Calculated properties

An O atom (bonded to 1 In and 2 Ga; 3.01 Å from the defect) at an O vacancy (charge 0; the missing O was bonded to 1 In and 2 Ga; nearest metals In at 1.7 Å, Ga at 1.8 Å, Ga at 2.8 Å, Ga at 3.1 Å and In at 3.3 Å) in amorphous oxide of In and Ga in the atomic ratio 1:2 was studied in HSE06 on r2SCAN geometries (remark: such values missed their lab check; a learned potential made the glass; includes a lasting rearrangement of the glass), where its ¹⁷O QCC (C_Q) equals 5.94 MHz.

Within optB86b-vdW on r2SCAN geometries, interstitial Fe diffusion in tantalum (space group Im-3m) (remark: not checked against measurements) is found to have a highest saddle-point energy along the Fe diffusion path relative to bulk Fe of 2.85 eV.

A C atom (in C3H9Si; bonded to 3 H and Si, and to Cu of the surface) of reacted SiMe3Cl (split into C3H9Si (on Cu and O) and Cl (on Cu)) on clean (111)-oriented Cu2O surface (at a coverage of 0.81/nm²) was studied in r2SCAN on r2SCAN+rVV10 geometries (remark: another termination may be more stable; the surface is metastable, as it has a lower form; includes a rearrangement of the slab; other products may be lower), where its atoms-in-molecules (AIM) charge on C in the ground state equals -0.75 e, its C Bader charge (core-hole state, incl. hole charge) equals -1.42 e and its Bader electrons gained by the adsorbate upon core-hole creation (overestimates the charge transfer) equals 0.23.

the ligand redistribution RhF6(g) + TiCl4(g) → RhClF5(g) + TiCl3F(g) was studied in PBE0-D3(BJ)//ωB97X-D3(BJ) (remark: not checked against measurements), where its reaction enthalpy ΔHr (298 K) equals -59.2 kJ/mol.

An O atom (bonded to 2 In, 1 Ga and 1 Zn; 3.40 Å from the defect) at interstitial H (charge +1; as a hydroxyl; nearest metals Zn at 2.4 Å, Zn at 2.5 Å, Zn at 2.5 Å, In at 2.6 Å and In at 2.7 Å) in amorphous In-Ga-Zn oxide (In:Ga:Zn = 5:1:3) was studied in HSE06 on r2SCAN geometries (remark: such values missed their lab check; a learned potential made the glass; the structure isn't a minimum in HSE06; includes a lasting rearrangement of the glass), where its ¹⁷O QCC (C_Q) equals 2.75 MHz.

Within r²SCAN, interstitial H next to interstitial O in 4H-SiC (space group P63mc) (net spin 1 μB at charge 0 and 0 μB at charge -1, in a metastable form at charge -1) (remark: one charge is never the lowest (negative U); one charge would lose its carrier to a band; this method missed its lab check) is found to have a (0/-) thermodynamic transition level above the valence band edge of 2.73 eV and a (0/-) thermodynamic transition level below the conduction band edge of -0.12 eV.

ClO⁻-mediated Ge–Ge bond oxidation of the Ge model cluster GeH2(OH)–GeH3 in water (microsolvated by 3 additional H2O, c(etchant) = 1 mol/L, oxidation in multiple steps) was studied in ωB97M-V/SMD//B3LYP-D4 (remark: this method missed its lab check), where its ΔEel(separated reactants → reactant complex) equals -41.6 kJ/mol, its electronic energy change on forming the intermediate adduct from the isolated reactants equals -36.1 kJ/mol, its electronic energy of the second transition state relative to the separated reactants (Ge-O forms, Ge-Ge breaks and O-Cl breaks) equals 25.7 kJ/mol and its ΔE_elec of the product complex vs. separated reactants equals -411.6 kJ/mol.

An In vacancy complexed with an O vacancy in cubic indium(III) oxide (In site type: 6 × O at mean 2.19 Å, spin polarization 2 μB at q = +3 and 1 μB at q = +2) was studied in HSE06 (remark: the same atoms are lower as another defect; from an extrapolated curve; such barriers missed their lab check, and real ones can be far lower), where its classical electron capture barrier at charge +3 from the configuration coordinate diagram equals 0.32 eV.

Within ωB97M-V/SMD//B3LYP-D4, the aqueous cleavage of the Si-N bond of SiF2-NH in the ring SiF2NH(SiH2NH)3 (a cluster model of silicon nitride) by water (helped by H3PO4) (3 further explicit waters, etchant at 1 mol/L, associative path) (remark: this method missed its lab check) is found to have an electronic energy of the sixth intermediate relative to the separated reactants (adduct) of -65.7 kJ/mol, an electronic energy of the seventh transition state relative to the separated reactants (Si-O breaks) of -38.3 kJ/mol, an electronic energy of the seventh intermediate relative to the separated reactants (adduct) of -72.7 kJ/mol, an electronic energy of the eighth transition state relative to the separated reactants (H transfer) of -58.5 kJ/mol, an electronic energy of the eighth intermediate relative to the separated reactants (adduct) of -75.9 kJ/mol and an electronic energy of the ninth transition state relative to the separated reactants (Si-N breaks) of -51.3 kJ/mol.

Within GGA-PBEsol, GeTe (space group R3m) (polar rhombohedral structure, in uniaxial strain normal to (10-10), lateral lattice held) (remark: not checked against measurements; the functionals may not fail in the same way; the crystal gives way abruptly) is found to have an ideal strength with lateral strains fixed at zero (first peak in true stress) of 1.24 GPa and an engineering tensile strain at peak stress of 1.65 %.

Brittle cleavage parallel to the (100) crystallographic plane of cadmium telluride (space group F-43m) was studied in r²SCAN (remark: this method missed its lab check; the clean faces are a reconstruction, which may need heat to form; may depend on the slab's thickness; leaves out plastic flow and lattice trapping), where its lowest mode-I Griffith critical stress intensity KG among all crack-front directions equals 0.167 MPa m^0.5 and its ideally brittle (Griffith) mode I toughness, maximised over crack front orientation equals 0.174 MPa m^0.5.

Fe on Al's site in Al8SbAs7 (space group F-43m) (an ordered alloy, on the 16e site with 3 As + 1 Sb neighbours at a mean 2.49 Å) was studied in DD-RSH-CAM (remark: this method missed its lab check on levels), where its 0–0 transition energy for electron capture starting from charge state 0 equals 1.02 eV, its relaxation energy for electron capture in charge state 0 equals 0.10 eV, its Eem (radiative e⁻ capture, initial charge 0) equals 0.92 eV and its luminescence band width at 300 K for capture of an electron by the defect with charge 0 equals 0.17 eV.

Within ωB97M-V//ωB97X-D3(BJ), the gas-phase dissociation Ti(OMe)3(OSiMe3) → Ti(OMe)3 + OSiMe3 (remark: not checked against measurements) is found to have a D_0 of 4.67 eV.

The etch step *NH2 + *NH → *N + NH3(g) (NH3 forming from NH2 and a neighbouring NH; once the site has reacted with 3 HCl) on bare cubic TaN(100), distorted (1.54 nm² cell) was studied in r2SCAN+rVV10 (remark: its electronic state is in doubt; other bonds change too; the ideal slab's distortion is peculiar to this cell; the reference surface relaxed to a lower form; the saddle covers only a later part of the step), where its interatomic N-H distance in the activated complex (bond made by the reaction) equals 1.42 angstrom, its nitrogen-hydrogen distance in the transition-state geometry, for the bond that breaks equals 1.23 angstrom, its N–Ta distance at the saddle point, shorter of two bonds broken by the reaction equals 2.10 angstrom, its N–Ta distance at the saddle point, longer of two bonds broken by the reaction equals 3.65 angstrom and its lower bound for the TS imaginary mode (magnitude) equals 1393 cm-1.

Within rev-vdW-DF2, a BP–MoSSe bilayer in AbA Ca stacking, with BP on the S face of MoSSe (Se-Mo-S from the bottom) (stacking listed bottom to top, anions in uppercase, layers strained to a common in-plane lattice constant) (remark: not checked against measurements) is found to have an out-of-plane potential difference (top minus bottom, in vacuum) of -508.8 mV and a layer-breathing phonon frequency with the layers treated as rigid of 52.9 cm-1.

An O atom (bonded to 1 Ga and 3 Zn; 2.93 Å from the defect) at interstitial H (charge -1; as H on metal; nearest metals Zn at 1.6 Å, Ga at 1.8 Å, Zn at 2.4 Å, Ga at 3.0 Å and Zn at 3.1 Å) in amorphous Ga-Zn oxide (Ga:Zn = 1:1) was studied in HSE06 on r2SCAN geometries (remark: such values missed their lab check; a learned potential made the glass; usually not the lowest form at this charge), where its ¹⁷O QCC (C_Q) equals -2.87 MHz.

the first transition state in the aqueous cleavage of the Si-N bond of Si(NHSiH3)(OH)2-NHSiH3 (a cluster model of silicon nitride) by two HF (3 further explicit waters, etchant at 1 mol/L, its parts already together, associative path; at this point: Si-F forms) was studied in ωB97M-V/SMD//B3LYP-D4, where its Wiberg bond index (WBI) for the Si-N bond to the departing group equals 0.81, its IAO partial charge of the central Si equals 1.85 e, its IAO charge on the leaving N equals -1.18 e and its Wiberg bond index (WBI) for the incipient Si–F bond equals 0.18.

gaseous RuI4 (name: ruthenium tetraiodide) was studied in binary-encounter-Bethe (BEB) theory on G0W0 levels//ωB97X-D3(BJ) (remark: not checked against measurements), where its k_ion (Maxwellian electrons, kBT = 2 eV) equals 1.8e-15 m³/s, its k_ion (Maxwellian electrons, kBT = 3 eV) equals 1.2e-14 m³/s, its k_ion (Maxwellian electrons, kBT = 5 eV) equals 6.3e-14 m³/s and its k_ion (Maxwellian electrons, kBT = 10 eV) equals 2.6e-13 m³/s.

Within LC-ωPBE-D3(BJ)/SMD//B3LYP-D4 with no outer waters, the aqueous conversion of [Hf(C6H8N3O2)(OH)3(H2O)] (capped octahedral, singlet, ligand bound by 1 amine N, 1 carboxyl O and 1 ring N, protonated at ring N) to [Hf(C6H8N3O2)(OH)3] (octahedral, singlet, ligand bound by 1 amine N, 1 carboxyl O and 1 ring N, protonated at ring N) (balanced by liquid water; ligand, in any protonation state: L-histidinate) (remark: not checked against measurements) is found to have a ΔG°(25 °C) of -25.3 kJ/mol.

cyclo-CH(CH2CH3)CH2CH2CH2CH2_ads at the Ir(100) surface was studied in optB88-vdW//rev-vdW-DF2 (remark: the same calculation in rev-vdW-DF2 missed its lab check on binding energies), where its adsorption Gibbs free energy ΔG_ads(T, p) at T = 200 °C and p = 10 Pa, harmonic approximation equals 0.16 eV, its adsorption Gibbs free energy ΔG_ads(T, p) at T = 300 °C and p = 10 Pa, harmonic approximation equals 0.43 eV and its adsorption Gibbs free energy ΔG_ads(T, p) at T = 400 °C and p = 10 Pa, harmonic approximation equals 0.69 eV.

an MFM capacitor at 0 V (ferroelectric: Pca21 Hf0.5Zr0.5O2 (111), both electrodes: Pt (111)) (film 10 cation planes thick, ordered alloying, fcc Pt at the film's in-plane lattice constant, sharp monodomain, cubic fluorite reference for P, at the film–Pt interface P points toward) was studied in r2SCAN+rVV10 (remark: not checked against measurements; an electrode reconstructed), where its interfacial Zr–Pt contact density (Zr in the film, Pt in the electrode) equals 13.3 per nm², its closest Zr(film)···Pt(electrode) contact equals 2.88 angstrom and its mean contact distance between the film's zirconium and the electrode's platinum atoms equals 3.25 angstrom.

a single oxygen vacancy flanked by 2 N that substitute for 2 O, near the interface of amorphous SiO2 on amorphous InGaZnO4 (z = 1.6 Å into amorphous SiO2, with z = 0 at interface 1) was studied in HISS (remark: one site in one model; includes a wider rearrangement of the stack; the same calculation in HSE06 missed its lab check), where its ε(+3/+1) − E_VBM, a-InGaZnO4 equals 2.36 eV and its ε(+1/0) − E_VBM, a-InGaZnO4 equals 2.70 eV.

one Cl atom on free-standing h-BN monolayer with a four-atom pore (one N plus its three neighbours removed) lined by 6 substitutional O was studied in r2SCAN+rVV10 (remark: barely checked against measurements; a site away from the opening is lower), where its E_ads at the preferred site (vs. isolated atom, > 0 if bound) equals 0.35 eV, its E_ads(½ Cl2) at the deepest site equals 0.94 eV and its energy of the deepest site relative to adsorption on the pristine sheet equals 0.29 eV.

A Ni atom occupying a Sn lattice site in tetragonal rutile tin dioxide (charge -2, spin 1, about D2h symmetry, nucleus: Sn with 6 O at 1.99 to 2.09 Å, 3.67 Å from the atom with the most spin, mean of 4 alike) was studied in DD-PBE0 on HSE06 geometries (remark: the isotropic part lacks core polarization), where its a_iso(¹¹⁹Sn) equals -22.8 MHz and its ¹¹⁹Sn dipolar hyperfine coupling T (A∥ = a_iso + 2T) equals -1.40 MHz.

Within r2SCAN + Landauer transport, the fcc Rh(111)/bcc Nb(110)/fcc Rh(111) trilayer with a spacer 4 atomic planes thick (lowest layer named first, shared in-plane supercell holding 11:9:11 surface cells, peak strain 0.4%, angle between close-packed rows across the lower interface 5°, across the upper 5°, metal on both sides oriented alike) (remark: this method missed its lab check on sharp joins of pure metals; an idealized interface; it has moments that may be an artifact) is found to have an areal resistance of 1.42 fΩ m², a R̄ of 75.7 % and a Landauer conductance divided by cross-sectional area of 0.5345 ×10¹⁵ S/m².

Ga/V co-doped tetragonal ZrO2 (P42/nmc) with 9.38% Ga and 9.38% V on the cation sites (relaxed lattice parameters and positions (zero stress), one Zr26Ga3V3O64 SQS, no configurational averaging) was studied in r²SCAN (remark: not checked against measurements; the tetragonal cell is distorted, and is tetragonal only on average), where its mean optical dielectric constant equals 5.12.

Within HSE06+D3(BJ), an O vacancy near the interface of amorphous Al2O3 on monolayer MoS2 (a-Al2O3 side, 4.8 Å from interface 2, site with 3 Al nearest neighbors) (remark: one site in one model) is found to have a net spin magnetic moment in charge state +2 of 0.00 Bohr magnetons and a nearest Al–Al spacing across the vacancy for q = +2 of 3.17 angstrom.

the reaction CH3OH* → CH3* + OH* on Ru(0001) precovered with 1.9 chd per nm² (1.59 nm² cell, chd: 1,3-cyclohexadiene) was studied in RPBE//rev-vdW-DF2 (remark: a structure isn't fully relaxed), where its activation barrier for the back reaction starting from separately adsorbed products equals 2.07 eV and its saddle-point energy with respect to the gaseous reactant equals 1.59 eV.

The ledge along [01-1] characteristic of vicinal planes tilted towards (111) from the (211) face of tungsten (space group Im-3m) (no reconstruction, monolayer-high, from the (322) vicinal surface with 9.1 Å wide terraces) was studied in GGA-PBEsol (remark: the same calculation in r2SCAN+rVV10 missed its lab check; not converged with the slab's thickness or the k-mesh; depends on the convention for the terraces' area, here their perpendicular projection), where its step formation energy E_step per unit cell along the step equals 431 meV and its formation energy per unit length of step edge equals 96.6 meV/Å.

Within PBE0-D3(BJ)/SMD//B3LYP-D4 with no outer waters and a literature proton hydration energy, the formation of neutral [Pb(SO4)(H2O)3] from [Pb(HSO4)(H2O)5]⁺ in aqueous solution with release of H⁺ and 2 H2O (ligand, in any protonation state: sulfate) (remark: the same calculation in ωB97M-V/SMD missed its lab check; the method's mean absolute error on like measurements is 4.1 log units) is found to have a pKa (25 °C) of -2.4.

Within r2SCAN molecular dynamics, the recoil ejection of HfF5 from the surface of rearranged form of fluorinated monoclinic HfO2(-111), with F, then modified (O replaced by 2 F: 1.5 per nm²) (outward-normal kick to the whole HfF5 group incl. shared ligands, 2 Hf-O, 1 Hf-F and 5 F-Hf bonds to the surface, Hf 3.77 Å below the highest atom, 1.31 nm² cell, 0 K, one trajectory, 13.84 eV recoil, departing fragment = kicked atoms plus ligands that stayed on them, minus any that broke away) (remark: may be off, as the trajectory didn't conserve energy well) is found to have a maximum backward pull on the departing fragment of 6.37 eV/Å and a rise of the leaving fragment at the point of greatest force pulling it back of 0.90 angstrom.

CH3CHCC(ads) → CH3CCC(ads) + H(ads) on CoSi2(110) with mixed Co/Si termination was studied in optB88-vdW//rev-vdW-DF2 (remark: not checked against measurements), where its ΔrE for separately adsorbed species equals 0.09 eV.